r²SCAN+rVV10 gives rhombohedral Al2O3(0001) deposited on cubic InP(111)A, coincidence cell 2 a work of separation of 1.12 J/m², a shortest distance across of 2.36 Å and an interface dipole of -0.694 eV. r²SCAN+rVV10 predicts that tetragonal TaMoN(001) deposited on hexagonal BN(0001) has a shortest distance across of 3.07 Å and an interface dipole of 0.545 eV. r²SCAN+rVV10 with HSE06 band edges gives PtTeS on Mo0.75W0.25Te2 (remark: unreliable, as it has next to no gap; this method failed a lab check: barrier for holes) a hole barrier from the lower sheet into the upper of 0.981 eV. r²SCAN+rVV10 predicts that monoclinic ZrSe3(001) deposited on tetragonal CuGaS2(110) has a work of separation of 0.346 J/m², a shortest distance across of 2.81 Å and an interface dipole of -0.349 eV.